Simulation summary

Crystal & Symmetry & System & Theory & Remark & Defect formation energy [eV] \\
\hline
ordered Cd$_{0.875}$Hg$_{0.125}$Se$_{0.875}$Te$_{0.125}$ & Cm, no. 8 & neutral missing Se atom (site 5 of 7), relative to the pure elements, supercell of 32 atoms & r2SCAN & - & 3.06 \\
ordered Mg$_{0.25}$Zn$_{0.75}$Pd & P4/mmm, no. 123 & neutral antisite Pd on the Mg sublattice, relative to the pure elements, supercell of 32 atoms & PBEsol & - & 1.04 \\
ScFe$_{5}$Ga$_{7}$ & Cm, no. 8 & neutral missing Fe atom (next to 3 Fe and 7 Ga), relative to the pure elements, supercell of 26 atoms & PBEsol & - & 1.25 \\
MoRu$_{7}$Co$_{2}$ & Cm, no. 8 & neutral missing Ru atom (site 7 of 7), relative to the pure elements, supercell of 30 atoms & LDA & doubtful: it includes the strain energy of another functional's geometry & 2.89 \\
WRuCo$_{2}$ & P4/mmm, no. 123 & neutral antisite W on the Ru sublattice, relative to the pure elements, supercell of 32 atoms & WC & doubtful: it includes the strain energy of another functional's geometry & 0.58 \\
CuCoNiO4 & Imma & neutral Ni-on-Co antisite, 28-atom cell, from the pure elements & r2SCAN+rVV10 & doubtful: it includes the strain energy of another functional's geometry & 0.64 \\
TaSn$_{2}$SSe$_{5}$ & P3m1, no. 156 & neutral antisite S on the Se sublattice (site 5 of 5), relative to the pure elements, supercell of 36 atoms & rVV10 & - & -0.47 \\
ordered Sr$_{0.25}$Ca$_{0.75}$SnO$_{3}$ & Pm, no. 6 & neutral missing O atom (site 8 of 8), relative to the pure elements, supercell of 40 atoms & HSE06 & - & 4.61 \\